| Crystal | System | Functional | Remark | Result |
|---|---|---|---|---|
| additional Cl atom in a-Ta75Si25 | in one cell, at the highest saddle of the easiest endless path, with nearby atoms Si 2.34, Ta 2.37, Ta 2.38, Ta 2.40, Ta 2.80 Å away, without zero-point energy | PBEsol on rescaled r2SCAN geometries | not checked against measurements; the glass itself settled at a site, which makes this unsure; a most stable site has a host atom moved to another place, and a lower one may have been missed; for H in metallic glasses such barriers are mostly above the measured ones; a learned potential made the glass | activation energy for diffusion 2.72 eV |
| amorphous HfO2 with 6.7 OH groups/nm² | Al atom (in AlCl2; bonded to 2 Cl, and to 2 O of the surface) of the adsorbed product of the step O-H* + AlCl3 → O-AlCl2* + HCl, areal coverage of 0.84 per square nanometer | r2SCAN+rVV10 | one small patch, and a learned potential made the glass; the product may have lower forms | distance from Al to its nearest bonded Cl neighbour 2.12 angstrom; max. Al-Cl bond distance 2.18 angstrom; d_min(Al_ads–O_surf) 1.70 angstrom; longest Al–O bond length to the surface 1.82 angstrom; height h above the top non-H atom of the adsorbate-free slab 0.1 angstrom |